Calculated properties

1. β-Si3N4 (P63/m), C on Si's site next to P on Si's site, charge -1: r²SCAN Bader charge of N (one atom 1.4 Å from the defect's centre) -2.15 e, Bader charge of N (mean over 2 atoms 1.9 Å from the defect's centre) -1.90 e, Bader charge of N (mean over 2 atoms 2.4 Å from the defect's centre) -2.25 e, Bader charge of N (one atom 2.7 Å from the defect's centre) -1.90 e, Bader charge of Si (one atom 2.9 Å from the defect's centre) 3.09 e, Bader charge of Si (one atom 3.0 Å from the defect's centre) 3.07 e
2. GaN, fluorine-hydrogen pair (Fᵢ–Hᵢ), charge 0, Cs symmetry, local vibrational mode: the highest of 8, mainly a stretch of N-H: r²SCAN isotope shift of the harmonic wavenumber (D in place of the defect's H) -965.3 cm-1, harmonic H/D wavenumber ratio (D in place of the defect's H) 1.373, isotope shift of the harmonic wavenumber (¹⁵N in place of ¹⁴N at an N 1.01 Å from the defect's H) -7.0 cm-1
3. amorphous Ga-Zn-O with Ga:Zn = 1:1, Zn atom (bonded to 4 O; 3.74 Å from the defect) at interstitial H (charge -1; as H on metal; nearest metals Ga at 1.6 Å, Zn at 2.4 Å, Ga at 3.0 Å, Ga at 3.2 Å and Zn at 3.3 Å): r²SCAN (remark: such values missed their lab check; a learned potential made the glass; usually not the lowest form at this charge) quadrupole coupling C_Q of ⁶⁷Zn 24.9 MHz, field-gradient asymmetry η 0.45
4. gas-phase reaction MoI5 → MoI4 + I: a collision-limit estimate on r2SCAN-D4//PBE0-D3(BJ) (remark: not checked against measurements) log10 of an upper bound on the high-pressure rate constant in s⁻¹ (200 °C) 8.6, log10 of an upper bound on the high-pressure rate constant in s⁻¹ (300 °C) 10.0, log10 of an upper bound on the high-pressure rate constant in s⁻¹ (400 °C) 10.9
5. NiSi₂ (Fm3̄m), suspended 1.34 nm diameter [110]-oriented nanowire, 41 atoms per unit cell, composition Ni₁₄Si₂₇: r²SCAN share of the bulk's bonds lost in the ideal cut (bonds of up to 2.8 Å) 17 %, share of undercoordinated atoms in the ideal cut 59 %
6. clean Ir(111), surface Ir atom (bonded to 9 Ir, and to N of the adsorbate; 0.2 Å above the adsorbate-free surface's top heavy atom) beside reacted ZrCp(NMe2)3 (split into C9H17N2Zr (on Ir) and C2H6N (on Ir)), surface coverage 0.98 nm⁻²: r2SCAN on r2SCAN+rVV10 geometries (remark: other products may be lower) Bader charge of Ir (ground state) 0.22 e, Bader charge of Ir (with the core hole, counting its charge) 0.05 e
7. Si, rhenium interstitial (Reᵢ), energetically preferred configuration in each charge state: HSE transition level above the valence band top at a hydrostatic volume change of -1.5% (0/-1) 1.064 eV, transition level above the valence band top at a hydrostatic volume change of +1.5% (0/-1) 1.099 eV, transition level above the valence band top at -1% strain under uniaxial stress along [110] (0/-1) 1.001 eV, transition level above the valence band top at +1% strain under uniaxial stress along [110] (0/-1) 1.048 eV
8. interstitial O in amorphous In-Ga oxide (In:Ga = 1:1), at a site where it rests at charge 0 as a peroxide ion, with O bonded to Ga at 2.00 Å, In at 2.16 Å, and O bonded to In at 2.22 Å, In at 2.34 Å, In at 2.53 Å: HISS (remark: a learned potential made the glass; not checked against measurements, and a related check on crystals missed; a single hole may be bound too weakly; one site in one model) transition level below conduction band (0/-1) 1.13 eV, transition level below conduction band (-1/-2) 1.84 eV, transition level above valence band (0/-1) 2.59 eV, transition level above valence band (-1/-2) 1.88 eV
9. amorphous InGaZnO4 (cooled at 3 K/ps), Zn atom (bonded to 5 O at 1.96 to 2.36 Å), defect-free, quenched sample 5: r²SCAN (remark: such values missed their lab check; a learned potential made the glass) quadrupole coupling C_Q of ⁶⁷Zn 27.2 MHz, field-gradient asymmetry η 0.28
10. amorphous In-Zn-O with In:Zn = 1:1, In atom (bonded to 6 O at 2.12 to 2.37 Å), defect-free quenched configuration #2: r²SCAN (remark: such values missed their lab check, which had only other elements; a learned potential made the glass) quadrupole coupling C_Q of ¹¹⁵In -159 MHz, field-gradient asymmetry η 0.45
11. Si0.5Ge0.5(100)-(2×1), with one H on each dimer atom, F atom (bonded to Si of the surface; F-surface Si 1.65 Å) of reacted ClF3 (split into Cl (on Si) and 3 × F (on Si)), coverage 0.82 per nm²: PBEsol ΔSCF on r2SCAN+rVV10 geometries (remark: not checked against measurements; one random arrangement of the alloy; other products may be lower) core-level F 1s binding-energy shift (relative to F bonded to Cl in gaseous ClF3, the mean over its unlike such atoms) -2.95 eV
12. amorphous indium zinc oxide (In:Zn = 1:3 in atomic ratio) with interstitial chlorine, E_F at the CBM, referenced to ½Cl₂: HSE06 (relaxed in HSE06) (remark: a learned potential made the glass; not checked against measurements) standard deviation over sites of the formation energy (charge -1) 0.20 eV